First-principles data

At the r2SCAN+rVV10 level, monoclinic La4SnSiTe2 (#10) shows a free-carrier plasma frequency of 1.10 eV, a root-mean-square Fermi velocity of 3.44 ×10⁵ m/s, a ρ0λ product of 151 ×10⁻¹⁶ Ω m², a plasma frequency along the direction where it is lowest of 0.98 eV, a maximum Drude plasma frequency of 1.21 eV and a best-axis ρλ of 136 ×10⁻¹⁶ Ω m².